- CCHC adsorbed on the Rh(111) surface precovered with 6.0 × 10^14 N atoms/cm², 1.01 nm² cell: RPBE//rev-vdW-DF2 (remark: the same calculation in rev-vdW-DF2 missed its lab check on clean surfaces; the layer has a lower arrangement that the search missed) energy of formation from CH<sub>4</sub>(g) and H<sub>2</sub>(g) 5.86 eV, shift in adsorption energy vs. the clean surface (positive if weaker) 0.97 eV
- COOH adsorbed on Ru(10-15) precovered with 1.8 (Cp) per nm², 1.69 nm² cell: rev-vdW-DF2 (remark: this method missed its lab check on clean surfaces) formation energy E<sub>f</sub> with respect to gaseous H<sub>2</sub>O, CH<sub>4</sub> and H<sub>2</sub> 0.60 eV
- Ge vacancy near the SiO<sub>2</sub>/strained Si<sub>0.75</sub>Ge<sub>0.25</sub>(001) interface (in-plane lattice parameter of Si), 2.1 Å into the Si0.75Ge0.25 from interface 1, at a site bonded to 1 Ge + 3 Si, Fermi level at the VBM of Si0.75Ge0.25, against Ge: r2SCAN meta-GGA (remark: one site in one model; the defect moves or rebonds away from this site; includes a wider rearrangement of the stack; its rebonding leaves an atom further out short of a bond; not checked against measurements) formation energy of the +1 charge state 2.29 eV, formation energy of the -1 charge state 2.11 eV
- OH on Cp-precovered Mo(321) (2.4 Cp/nm²), 1.67 nm² cell: optB88-vdW//rev-vdW-DF2 (remark: the same calculation in rev-vdW-DF2 missed its lab check on clean surfaces; the layer rearranges into a lower form than its reference) energy of formation from H<sub>2</sub>O(g) and H<sub>2</sub>(g) -1.68 eV
- CH<sub>3</sub>C(CH<sub>2</sub>)CH<sub>2</sub>* on Al-terminated NiAl(100): optB88-vdW//rev-vdW-DF2 (remark: the same calculation in rev-vdW-DF2 missed its lab check) energy of formation from CH<sub>4</sub>(g) and H<sub>2</sub>(g) 1.72 eV
- near-interfacial C_i defect in an a-HfO<sub>2</sub>/a-InGaZn<sub>4</sub>O<sub>7</sub> stack, 0.4 Å into the amorphous HfO2 from interface 2, bonded to 3 O at charge +4, bonded to 2 O + 1 Zn at charge +2, Fermi level at the VBM of amorphous InGaZn4O7, against graphite: HSE06 hybrid DFT (remark: one site in one model; not converged with the cell's size; its depth differs with its charge; not checked against measurements) formation energy of the +4 charge state -9.47 eV
- SiH<sub>2</sub>I adsorbed on Ni/Si-terminated NiSi(111) precovered with 1.9 dmap per nm², 1.54 nm² cell, dmap: 1-dimethylamino-2-propoxide: optB88-vdW//rev-vdW-DF2 (remark: the same calculation in rev-vdW-DF2 missed its lab check on clean surfaces; the layer has a lower arrangement that the search missed) formation energy E<sub>f</sub> with respect to gaseous SiH<sub>4</sub>, HI and H<sub>2</sub> -2.01 eV
- CHOH(ads) on Ir(100): optB88-vdW//rev-vdW-DF2 (remark: the same calculation in rev-vdW-DF2 missed its lab check) formation energy E<sub>f</sub> with respect to gaseous CH<sub>4</sub>, H<sub>2</sub>O and H<sub>2</sub> 0.67 eV